DFT results

* triclinic GaAuTe2 (space group P1, triclinic), biaxial ε_∥ = -1%, (001) plane: rVV10 lowest optical-branch frequency at the BZ center (negative for an imaginary mode) 24.10 1/cm
* tetragonal SnMnAg2S4 (space group I-42m, tetragonal): r2SCAN meta-GGA crystal density 5.258 g/cm³, mean nearest-neighbour distance 2.574 Å, lattice parameter a 7.177 Å, lattice parameter c 6.348 Å, Ag-site bond length averaged over the 10 nearest neighbours 3.093 Å [experimental value: SnMnAg2S4 (agmantinite, orthorhombic, Pmn21): density = 4.574 g/cm³ (calculated from X-ray cell)]